formula	space group	system	method	remark	result
SrSbSe2F	P4/nmm, no. 129	+2.4% biaxial strain in (001), no Poisson relaxation	revPBE+D3(BJ)	-	strain-induced change in total energy 11.56 meV atom⁻¹; average in-plane stress (σxx + σyy)/2 (tensile > 0) 3.063 GPa
ZrSiC2	P63mc, no. 186	-	PET-OMAD-S (machine-learned potential)	without LO-TO splitting	maximum zone-center phonon frequency (no LO-TO splitting) 813 cm^-1
Nb2Sn2S3Se5	P3m1, no. 156	-	optB86b-vdW	doubtful	density of states within about 0.4 eV of the Fermi energy 0.530 states/eV per atom
In3AlB2N6	Cm, no. 8	-	LDA	-	volume 11.3 Å³ per atom